First-principles data

hydroxylated monoclinic (-111) HfO2 with surface densities of 2.3 × 10¹⁴ cm⁻² terminal OH, 2.3 × 10¹⁴ cm⁻² bridging OH and 2.3 × 10¹⁴ cm⁻² H2O, surface O atom (bonded to 3 Hf, and to Mo of the adsorbate; 1.4 Å below the adsorbate-free surface's top heavy atom) beside intact adsorbed MoF6, surface coverage 0.76 nm⁻²; r2SCAN+rVV10 (remark: a bond of the surface opens); shortest bond length O-Hf: 2.33 Å; longest bond length O-Hf: 2.41 Å; bond length O-Mo (to the adsorbate): 1.91 Å